First-principles data

When tetragonal AuAl(110) [I4/mcm, #140] (12.3 Å thin film) is calculated with PET-MAD-S 1.6 (machine-learned potential), the specific surface energy is 0.6 J m⁻².
When trigonal BaTa₂O₆ [P3̄1m, #162] is calculated with HSE06 hybrid DFT, the elastic tensor component C44 is 29.29 GPa, the polycrystalline Poisson's ratio ν (Hill average) is 0.319, the polycrystalline longitudinal elastic wave velocity v_l is 4.634 km s⁻¹, the isotropic aggregate V_S is 2.388 km s⁻¹ and the Debye temperature (elastic) is 318.2 K.
When monoclinic CuBi₃O₆(110) [P2/m, #10] (9.5 Å thin film) is calculated with DFT (PBEsol), the electron affinity χ is 5.0 eV.
We ran HSE06 hybrid DFT on the (100) surface of Rb2GeClBr3 [Immm] (7.8 Å film) and found that its IP is 5.2 eV.